Computed values

- Cu₅AgBe₄ in P4/m, No. 83: r²SCAN crystal density 7.21 g/cc, E_compound − E_competing phases 84 meV per atom, E_coh per atom 3.76 eV/atom, D(EF) 0.27 per eV per atom
- PON (phosphoryl nitride) in I4̄3m, No. 217: a learned potential, quasi-harmonic to first order, on a structure that the potential relaxed and DFT didn't direction-averaged linear CTE at 300 K (MLIP) 5.6 ppm/K, MLIP-predicted mean CLTE, 300 K to 1000 K 7.8 ppm/K, average Grüneisen parameter at 300 K from a machine-learning potential 0.22, (∂P/∂T)_V at 300 K from a machine-learned interatomic potential 0.27 MPa/K, MLIP-predicted coefficient of thermal expansion αa at 300 K 5.6 ppm/K, linear thermal expansion coefficient along the b axis at 300 K from a machine-learned potential 5.6 ppm/K
- Cs₂ZnSnTe₄ in Fddd, No. 70, temperature: 300: r²SCAN+rVV10 lattice thermal conductivity along the most conductive direction at 300 K (BTE, r2SCAN) 0.64 W/(m·K), isotopically pure average lattice thermal conductivity at 300 K (r2SCAN, BTE) 0.40 W/(m·K), fractional four-phonon contribution to the inverse lifetime of heat-carrying phonons at 300 K from Boltzmann transport theory at the r2SCAN level 18.0 %, κ-weighted median phonon MFP (r2SCAN, BTE, 300 K) 5.3 nm, κL along a at 300 K (BTE, r2SCAN) 0.64 W/(m·K), r2SCAN lattice thermal conductivity κL in the b direction at 300 K from the phonon Boltzmann equation 0.28 W/(m·K)
- Y₃Cu₃O₈ in P2₁, No. 4: r²SCAN+U net spin moment 0.00 μ_B/atom
- LuTiTaO₆ in Pna2₁, No. 33: HSE net spin moment 0.00 μ_B/atom
- Al₂CS in R3̄m, No. 166: rev-vdW-DF2 average volume per atom 15.5 Å³ per atom
- Y3InTe6 in Cmc21: r²SCAN shear elastic modulus 21 GPa, modulus of elasticity 53 GPa
- HfSnSe₄ in P2/m, No. 10: HSE06+D3 crystal density 6.95 g/cc, E_compound − E_competing phases 59 meV per atom
- Ba₂OI₂ in Ibam, No. 72: r²SCAN+rVV10 crystal density 5.10 g/cc, E_compound − E_competing phases -40 meV per atom, E_coh per atom 4.55 eV/atom
- (101̄4) BaCdS₂ surface in R3̄m, No. 166: r²SCAN+rVV10 ionization potential 4.59 eV
- Cs₇Tl₆In₅ in R3c, No. 161: r²SCAN+rVV10 shear elastic modulus 5 GPa, modulus of elasticity 14 GPa
- ordered Cd₀.₂₅Zn₀.₇₅Te in P4̄3m, No. 215: HSEsol low-frequency dielectric constant 10.0
- (101) Cs₂TlAs₃P₄ surface in Pnma, No. 62: r²SCAN+rVV10 specific surface energy 0.26 J m⁻²
- Cu₃Ta₇O₁₉ in P6₃/m, No. 176: HSE theoretical minimum direct band gap 2.63 eV
- K7Na2LiTe in P-6m2: r²SCAN average volume per atom 59.5 Å³ per atom
- SnSe in Cmc21: HSE theoretical energy band gap 1.08 eV [experimental value: SnSe (phase not stated): band gap 0.9 eV (indirect, bulk)]